DFT results

We ran RPBE//PBE0-D3(BJ) on the gas-phase reaction Al(N(CH3)2)2Cp → AlH(N(CH3)2)Cp + CH3NCH2 (remark: the same calculation in ωB97M-V missed its lab check on main-group barriers) and found that its Eyring activation enthalpy at 298 K (single step) is 145.4 kJ/mol.
We ran PBE0-D3(BJ) on the gas-phase reaction SiH3(NsBu2) + NH3 → SiH3(NH2) + HNsBu2 (remark: not checked against measurements; the barrier from the reactants' complex may be much higher) and found that its ΔH‡ (298 K), one step, relative to separated reactants is 103.8 kJ/mol and its Eyring activation entropy of one step at 298 K and 1 bar, with separated reactants as reference is -176 J/(mol K).
We ran r2SCAN-D4//PBE0-D3(BJ) on the gas-phase reaction InMe2(OiPr) + H2O → InMe(OH)(OiPr) + CH4 (remark: not checked against measurements; the barrier from the reactants' complex may be much higher) and found that its ΔH‡ (298 K), one step, relative to separated reactants is 38.7 kJ/mol.
We ran r2SCAN-D4//PBE0-D3(BJ) on the gas-phase reaction W(NtBu)2(NMe2)2 → W(NtBu)2H(NMe2) + MeN=CH2 (remark: not checked against measurements) and found that its one-step enthalpy of the transition state relative to the reactants at 298 K is 201.0 kJ/mol.